Calculated properties

Calculations on Ni6CuAl intermetallic [P4/mmm] with r2SCAN meta-GGA yield an intensity reflection coefficient at 450 nm of 62 %, an intensity reflection coefficient at 550 nm of 64 %, an intensity reflection coefficient at 633 nm of 65 % and an intensity reflection coefficient at 650 nm of 66 %.